Formula  Space group  System  Functional  Remark  Result
As2Au4Mg  P42/mnm  -  HSE06  -  density of states N(E) averaged over approximately EF ± 0.4 eV 0.152 states/eV per atom
MnS2Se2W  P-3m1  -  rev-vdW-DF2  -  V/N 18.7 A^3/atom
As2La2Pd  P63/mmc  pressure: 1.5 GPa  r2SCAN  -  lattice constant a 4.379 Å; c lattice constant 15.04 Å; theoretical density 7.105 g/cc; average nearest-neighbor distance 2.864 Å; shortest Pd–neighbor distance in the first coordination shell 2.528 Å; maximum first-shell bond length around palladium 2.528 Å
C2H6Se6  P21/c  -  rVV10  -  E_f 0.26 eV atom⁻¹
AsSb2Te  C2/m  -  LDA  doubtful: it includes the strain energy of another functional's geometry  E_f 0.04 eV atom⁻¹
ZrTiN2  C2/m  -  PBEsol  -  V/N 10.6 A^3/atom
As3Ca3Mg6NSb2  P31m  -  PBEsol  -  V/N 23.7 A^3/atom
PbSSnTe  P2/m  -  r2SCAN  -  E_f -0.43 eV atom⁻¹